trigonal VTaCS2 [P3m1, no. 156] / r2SCAN+rVV10 / volume: 15 Å³/atom
monoclinic W2TiS5Te [Cm, no. 8], +0.5% equibiaxial strain in (001) / r2SCAN+D3(BJ) / volume: 20 Å³/atom
ThCr2Si2-type BaRh2As2 [I4/mmm, no. 139], under uniaxial strain of +2% in the [001] direction / PBEsol / volume: 21 Å³/atom
SrGe2Se3 [Immm] / HSE06 / volume: 25 Å³/atom